At the r2SCAN with semicore states level, an O atom (bonded to 3 In and 1 Zn at 2.10 to 2.29 Å) in low-density a-InGaZnO4 (ρ = 5.53 g/cm³) (defect-free, quenched sample 5) (remark: such values missed their lab check; a learned potential made the glass) shows a ¹⁷O quadrupolar coupling constant C_Q of 2.25 MHz.
At the transition-state theory on r2SCAN+rVV10 level, the etch step (*NH)3SiF + HF(g) + H2O(g) → (*NH)2SiF2 + *NH2 + H2O(g) (HF breaking the Si-N back bond, with H2O as the proton's relay; NH in place of three of the site's O neighbours) on hydroxylated (101) surface of α-cristobalite SiO2 with 4.9 single silanol groups nm⁻² (1.63 nm² cell) (remark: this method missed its lab check on barriers; a lower path may exist) shows a log10 of the surface reaction rate constant in s⁻¹ at 25 °C, from the adsorbed state of -9.3, a log10 of the surface reaction rate constant in s⁻¹ at 250 °C, from the adsorbed state of -0.5 and a log10 of the surface reaction rate constant in s⁻¹ at 600 °C, from the adsorbed state of 4.2.
According to transition-state theory on rev-vdW-DF2//r2SCAN+rVV10, the etch step *Mo + *OH + HF(g) → *Mo-F + H2O(g) (HF turning OH into H2O; once the site has reacted with 1 HF) on Mo(110), with half a layer of O in threefold hollows (2×1) (1.12 nm² cell) (remark: not checked against measurements; a lower path may exist; the products lie above the transition state) has a common logarithm of the reaction frequency per free site in s⁻¹ at 25 °C, gas supplied at 1 Torr of 4.6, a common logarithm of the reaction frequency per free site in s⁻¹ at 250 °C, gas supplied at 1 Torr of 3.5, a common logarithm of the reaction frequency per free site in s⁻¹ at 600 °C, gas supplied at 1 Torr of 3.0, a log10 of the surface reaction rate constant in s⁻¹ at 25 °C, from the adsorbed state of 6.4, a log10 of the surface reaction rate constant in s⁻¹ at 250 °C, from the adsorbed state of 9.0 and a log10 of the surface reaction rate constant in s⁻¹ at 600 °C, from the adsorbed state of 10.3.
At the RPBE//rev-vdW-DF2 level, the reaction AlH(CH3)2F* → Al(CH3)2F* + H* on Al-terminated RuAl(100) (remark: this method puts whole depositions too far uphill) shows a Δ_rE for separately adsorbed species of 0.19 eV.
According to PBEsol + Kubo-Greenwood, a random distribution of P on the Al sublattice of aluminium (Al) [#225] (12.0 per 100 lattice sites, atoms at rest, averaged over directions) (remark: not checked against measurements) has a residual electrical resistivity of 26.1 μΩ cm and a specific residual resistivity of the defects ρ_0/c of 2.2 μΩ cm per % of sites.
At the r2SCAN+rVV10 level, B3-type ZnO with Be at 4.17% cation-site occupancy (stress-free, one quasi-random Zn46Be2O48 cell) shows a mean q_B(Zn) of 1.28 e, a mean q_B(Be) of 1.76 e and a mean q_B(O) of -1.30 e.
At the r2SCAN meta-GGA level, O-site Cl in amorphous Ga-Zn mixed oxide ([Ga]:[Zn] = 1:2) (at an O site originally bonded to Ga at 1.92 Å, Zn at 1.96 Å, Zn at 1.99 Å, Zn at 2.09 Å) (remark: a learned potential made the glass; not checked against measurements; one site in one model; includes a lasting rearrangement of the glass) shows a ΔE_rxn of O vacancy filling (½Cl2 reference, charge 0 → +1, E_F = E_C, negative when favored) of -1.96 eV and a ΔE_rxn of O vacancy filling (½Cl2 reference, charge +2 → +1, E_F = E_C, negative when favored) of -2.24 eV.
According to r2SCAN-D4//ωB97X-D3(BJ), the gas-phase dissociative ionization e⁻ + Ni(CO)(CNMe) → Ni(CO) + CNMe⁺ + 2 e⁻ (CNMe: methyl isocyanide) (remark: not checked against measurements) has a 0 K thermochemical limit for the reaction of 13.41 eV.
According to harmonic transition-state theory on rev-vdW-DF2, the reaction CH4* → CH3* + H* on Ir(111) precovered with 5.8 CH3C per nm² (1.03 nm² cell) (remark: this method missed its lab check on clean surfaces' barriers) has a log10(k_f/s⁻¹) at 200 °C of 2.1, a log10(k_f/s⁻¹) at 300 °C of 3.6, a log10(k_f/s⁻¹) at 400 °C of 4.7, a log10(k_rev/s⁻¹) at 300 °C, per site at unit coverages of 6.6 and a log10(reaction probability per collision from the gas) at 300 °C, site blocking by the layer ignored of -7.5.
According to rev-vdW-DF2, SO2 precursor or reactant on an unpassivated cubic TaN (100) surface, distorted (coverage 0.65 per nm², intact) (remark: distant slab atoms move, so it may depend on the cell's size; the thin slab distorts; the surface is metastable, as it has a lower form) has a min. d(O–Ta), adsorbate O to surface Ta of 2.11 Å.
At the r2SCAN+rVV10 level, a lone rhodium adatom at a B step on Rh(111) whose edge has tungsten in every second site (remark: this method missed its lab check on metal adatoms; the slab's magnetism may be an artefact; the added element's arrangement is assumed) shows an energy change on adsorbing a free atom at the step's foot (negative if bound) of -5.649 eV.
At the r2SCAN meta-GGA level, a suspended (100)-oriented film, 3.14 nm in thickness, of IrAl [#221] (21 atomic layers, both faces Al-terminated) (remark: magnetic here, unlike the bulk, perhaps spuriously) shows a density of states at the Fermi level of 0.194 states/(eV atom).
At the rev-vdW-DF2 level, hexafluorobutadiene adsorbed on Ru(0001), with a full layer of H in fcc hollows (coverage 0.99 per nm², intact) (remark: not checked against measurements; at best metastable, as a reacted form is lower in r2SCAN+rVV10) shows an electronic adsorption energy ΔE_ads, exothermic negative of -0.43 eV.
At the optB88-vdW//r2SCAN+rVV10 level, the reaction RuCp2 → C10H9Ru* + H* (by C-H scission, with the H going to the surface's N; RuCp2 = bis(cyclopentadienyl)ruthenium) at a full inhibitor layer of aniline (bound by aniline → C6H6N* + ½ H2; 4.5 per nm²) on clean TiN(100) (1.78 nm² cell) (remark: not checked against measurements; from a constrained structure, not a true saddle) shows an apparent activation energy relative to the separated reactants of 4.24 eV and a change in transition-state energy on inhibition, inhibited minus uninhibited, most favourable site on each surface of 3.93 eV.
According to RPBE//PBE0-D3(BJ), the gas-phase reaction MoO2(acac)2 → MoO2(acac) + acac (acac: acetylacetonate) (remark: not checked against measurements) has a molar enthalpy of reaction at 298 K of 245.5 kJ/mol.
At the r2SCAN meta-GGA level, a-La2O3/a-SiO2 interface with a nearby oxygen vacancy (0.5 Å into the amorphous La2O3 from interface 1, total charge 0, reaction: the O vacancy + H2 → 2 H on its cations) (remark: one path at one site in one model; not checked against measurements) shows an E_a,fwd of 0.13 eV, a reverse reaction barrier of 1.04 eV and a reaction energy, ΔE of -0.92 eV.
At the DFT (PBEsol) level, pseudomorphic Os/Mo(100) (remark: the same calculation in r2SCAN+rVV10 missed its lab check on wetting) shows a formation energy per atom of monolayer 1 relative to the unstrained bulk metal (negative = wetting) of 0.09 eV, an energy change per atom on transferring metal from its unstrained bulk to monolayer 2 of 1.16 eV, an energy change per atom on transferring metal from its unstrained bulk to monolayer 3 of 0.89 eV, a change in surface energy on adding the first monolayer, relative to the bulk metal of 0.15 J m-2, an average energy per atom to desorb the whole first monolayer as free atoms of 9.37 eV and an energy per atom to bury the first monolayer beneath the top substrate layer of 0.36 eV.
According to r2SCAN+rVV10, the reaction Si-O + H2O → Si-OH + H-O of one molecule with one Si-O bond in organosilicate glass (SiCOH) with CH3/Si = 1 (Si22C22O33H66 model) (at one 1.65 Å bond picked for a low transition state and for a low product, with the attacked Si bonded to 3 O and 1 C, and the leaving O to 2 Si at an angle of 128° to the bond, before the molecule comes) (remark: the glass is a bond-switching model) has a Bader charge on Si at the site of attack of 3.14 e and a net atomic charge of the leaving O from Bader analysis of -1.64 e.
At the r2SCAN+rVV10 level, HexSH adsorbed on Si(100)-(2×1), with one H on each dimer atom (coverage 0.85 per nm², intact) (remark: not checked against measurements) shows an electronic adsorption energy ΔE_ads, exothermic negative of -0.45 eV.
According to transition-state theory on rev-vdW-DF2//r2SCAN+rVV10, the reaction O-H* + Hf(OtBu)4 → O-Hf(OtBu)3* + tBuOH (Hf(OtBu)4 = tetrakis(tert-butoxo)hafnium) at a full inhibitor layer of aniline (bound by aniline + OH* → C6H6N* + H2O; 4.2 per nm²), less one molecule per cell, on a-HfO2 slab with 6.7 surface OH per nm² (1.19 nm² cell, gas at 10 Pa) (remark: not checked against measurements; a surface atom is drawn up, over an unknown barrier; an unconfirmed saddle; crowded by its periodic images; one patch of a glass that a learned potential made; with estimated vibrations) has a log10(net TOF / s⁻¹) at 150 °C, without competing reactions of -13.7, a log10(net TOF / s⁻¹) at 250 °C, without competing reactions of -12.2 and a log10(net TOF / s⁻¹) at 350 °C, without competing reactions of -11.3.
According to r2SCAN+rVV10, the etch step *AlF2 + HF(g) → *AlF2-F + H (on 1 O) (HF splitting its H-F bond) on fluorinated α-Al2O3(0001), with 5.1 terminal F and 5.1 bridging F per nm² (1.37 nm² cell) (remark: not checked against measurements; a higher saddle may lie on the way; other bonds change too; the product isn't quite the equation's) has a reverse barrier height of 0.29 eV.
According to r2SCAN meta-GGA, Y on Si's site in β-Si3N4 [P63/m] (net spin 1 μB at charge -2 and 0 μB at charge -3, in a metastable form at charge -2) (remark: one charge is never the lowest (negative U)) has a mass-weighted displacement ΔQ between charge states -2 and -3 of 3.87 amu^½ Å and a peak atomic displacement for the -2/-3 charge-state pair of 0.54 Å.
At the rev-vdW-DF2 on r2SCAN+rVV10 geometries level, one He atom in F-doped silicon oxide (SiOF) with 7 at.% F (amorphous Si36F8O68 model) (at one cell's bottleneck, in a ring of 12 Si and 12 O atoms, centred 2.53 Å from the nearest atom of the undisturbed glass, closest contact He to O 2.60 Å) (remark: not checked against measurements; the glass is a bond-switching model) shows a permeation activation energy E_P (maximum along the most favorable pathway through the glass, measured from the free gas) of 0.04 eV and a migration energy E_m (deepest site to the peak of the lowest-barrier path across the glass) of 0.09 eV.
According to DFT-LDA, wurtzite-type GaN with boron substituted on 4.17% of the cation sites ((0001) film at +3% biaxial strain, one quasi-random Ga46B2N48 cell, uniform polarization reversal through the layered hexagonal structure) (remark: not checked against measurements) has an energy barrier for polarization reversal of 421.9 meV per formula unit and an energy of the polarization-reversed state with respect to the starting state, for a fixed dopant arrangement of 0.0 meV per formula unit.
At the ωB97X-D3(BJ) level, the VOCl3 + CH3OH → V(CH3O)(OH)Cl3 addition transition state in the gas phase (singlet path) shows a r_H–O (breaking bond) of 1.29 Å, a MBO(H–O) for the breaking bond of 0.31, a length of the forming V–O bond of 1.97 Å, a MBO(V···O) for the bond being formed of 0.73, a length of the forming H–O bond of 1.15 Å and a MBO(H···O) for the bond being formed of 0.54.
At the transition-state theory on optB88-vdW//r2SCAN+rVV10 level, the reaction Hf(OtBu)4 → Hf(OtBu)3* + OtBu* (Hf(OtBu)4 = tetrakis(tert-butoxo)hafnium) at a full inhibitor layer of (dimethylamino)trimethylsilane (bound by SiMe3(NMe2) → SiC5H14N* + ½ H2; 2.0 per nm²) on bare W(110) (1.48 nm² cell, gas at 10 Pa) (remark: not checked against measurements; from a constrained structure, not a true saddle; the inhibitors move aside, over an unknown barrier; with estimated vibrations) shows a log10(k/s⁻¹) from the adsorbed state at 250 °C of -27.0.
At the r2SCAN+rVV10 level, a t-ZrO2 (110) slab in vacuum (P42/nmc, 12 cation layers) (indexed on a 3.6 × 3.6 × 5.2 Å cell, bare) (remark: not checked against measurements; it may have no barrier to the lower form; only metastable) shows a tensile surface stress along the 5.08 Å in-plane lattice vector (compression negative) of 3.68 N/m, a transverse surface stress (90° to the 5.08 Å cell axis, tensile > 0) of 9.90 N/m and an abs. shear surface stress (along the 5.08 Å cell axis) of 0.09 N/m.
At the r2SCAN meta-GGA level, an O vacancy holding one H in amorphous In-Ga oxide (In:Ga = 1:1) (charge +1, with H bonded to Ga at 1.60 Å, In at 1.94 Å, and 2.58 Å from the nearest O) (remark: a learned potential made the glass; this method's wavenumbers just missed their lab check) shows a highest-frequency H vibrational mode (harmonic) of 1840 cm⁻¹ and a net charge on H by Bader partitioning of -0.44 e.
According to LAK on r2SCAN geometries, a Zn atom (bonded to 4 O; 2.89 Å from the defect) at interstitial H (charge -1; as a hydroxyl; nearest metals Zn at 2.4 Å, Zn at 2.4 Å, Zn at 2.6 Å, In at 2.6 Å and In at 2.7 Å) in a-InGaZnO (In:Ga:Zn = 3:1:2) (remark: such values missed their lab check; a learned potential made the glass; it may ionize in a larger cell; metals trap two of the electrons, and in HSE06 such forms are almost never as stable as charge +1; the sign means little, as η is near 1) has a C_Q(⁶⁷Zn) of 24.9 MHz.
According to r2SCAN meta-GGA, a silicon dopant on a lead site (Si_Pb) in tetragonal lead titanium oxide [#99] has a QTAIM charge of the Si atom with the defect in the +2 charge state of 3.20 e, a QTAIM charge of the Si atom with the defect in the +1 charge state of 2.54 e and a QTAIM charge of the Si atom with the defect in the 0 charge state of 1.86 e.